First-principles data

Calculations on an In atom (bonded to 5 O; to 6 O without the defect; 3.01 Å from the defect) at interstitial H (charge +1; as a hydroxyl; nearest metals In at 2.3 Å, Ga at 2.4 Å, Ga at 2.7 Å, In at 3.0 Å and In at 3.2 Å) in amorphous In-Ga-O with In:Ga = 2:1 with r2SCAN (remark: such values missed their lab check, which had only other elements; a learned potential made the glass) yield a ¹¹⁵In nuclear quadrupole coupling constant (C_Q) of -200 MHz and a quadrupolar asymmetry of 0.61.
With LAK on r²SCAN geometries, we obtain for an In atom (with a share of the trapped electrons; neighbours O at 2.10, 2.17 and 2.21 Å; nearest metal In at 2.82 Å; 3.06 Å from the defect) at interstitial H (charge -1; as a hydroxyl; nearest metals In at 2.6 Å, In at 2.8 Å, In at 2.8 Å, In at 2.8 Å and In at 2.8 Å) in amorphous In-Zn-O with In:Zn = 5:1 (remark: such values missed their lab check, which had only other elements; a learned potential made the glass; it may ionize in a larger cell; metals trap two of the electrons, and in HSE06 such forms are almost never as stable as charge +1; includes a lasting rearrangement of the glass; the sign means little, as η is near 1) a ¹¹⁵In nuclear quadrupole coupling constant (C_Q) of -390 MHz and a quadrupolar asymmetry of 0.99.
Calculations on an In atom (bonded to 6 O; 2.87 Å from the defect) at an O vacancy with one H 3.1 Å away (charge -1; as H on metal; the missing O was bonded to 3 In; the metals nearest to the vacant site are In at 1.5 Å, In at 2.1 Å, In at 2.4 Å, Zn at 2.4 Å and In at 3.6 Å) in amorphous In-Zn-O with In:Zn = 2:1 with HSE06 on r²SCAN geometries (remark: such values missed their lab check, which had only other elements; a learned potential made the glass; it may ionize in a larger cell; metals trap two of the electrons, and in HSE06 such forms are almost never as stable as charge +1; includes a lasting rearrangement of the glass) yield a ¹¹⁵In nuclear quadrupole coupling constant (C_Q) of -158 MHz.
Calculations on an In atom (bonded to 5 O; 3.36 Å from the defect) at an O vacancy holding one H (charge +1; as H on metal; the missing O was bonded to 4 In; nearest metals In at 2.3 Å, In at 2.4 Å, In at 2.5 Å, In at 2.6 Å and In at 3.5 Å) in a-In<sub>2</sub>O<sub>3</sub> with HSE06 on r²SCAN geometries (remark: such values missed their lab check, which had only other elements; a learned potential made the glass) yield a ¹¹⁵In nuclear quadrupole coupling constant (C_Q) of -281 MHz.